Simulation summary

Q: What does DFT (LDA) give for a nanosheet of Mo3S5Se (Cm) (2L) (remark: doubtful)?
A: The ionisation energy is 5.73 eV.

Task: estimate the DFT-PBEsol result for an Al4BSb5(100) slab (Imm2) (8.4 Å thin film).
Answer: ionisation energy 4.87 eV

Task: estimate the revTPSS result for a TiGe2O6(001) slab (C2) (11.7 Å thin film).
Answer: ionisation energy 8.28 eV

Q: What does DFT-PBEsol give for a thin (100)-oriented layer of In3PAsSb (film thickness ca. 9 Å, Miller indices {100} in the underlying tetragonal lattice, Bi substitution at the outermost As positions)?
A: The ionisation energy is 4.25 eV.

Q: What does PW91 give for an YSc2In2N5(010) slab (Imm2) (6.9 Å thin film)?
A: The ionisation energy is 3.94 eV.

Q: What does PBEsol+D3(BJ) give for the (001) surface of rutile GeO2 (P42/mnm) (7.2 Å film)?
A: The ionisation energy is 6.96 eV.

Task: estimate the AM05 result for a MgCd2HgSe4(010) slab (Cm) (6.4 Å thin film).
Answer: ionisation energy 5.67 eV

Task: estimate the DFT (LDA) result for a nanosheet of alpha-tin monoxide (P4/nmm) (layer count 1).
Answer: ionisation energy 5.63 eV
As measured, SnO (P4/nmm) has an ionisation energy of 4.65 eV (film, p-type, measured in air, photoelectron spectroscopy in air).

Task: estimate the PBE+D4 result for the (100) surface of HInO2 (Pmn21) (10.0 Å film).
Answer: ionisation energy 6.48 eV

Task: estimate the PW91 result for a wurtzite magnesium telluride(11-20) slab (20.5 Å thin film).
Answer: ionisation energy 5.85 eV

Q: What does DFT-PBEsol give for a thin (10-10)-oriented layer of GaAl5N6 (film thickness ca. 9 Å, Miller–Bravais indices {11-20} in the underlying hexagonal lattice)?
A: The ionisation energy is 5.89 eV.

Task: estimate the DFT (LDA) result for the (11-20) surface of InSc2N3 (P3m1) (5.2 Å film).
Answer: ionisation energy 4.34 eV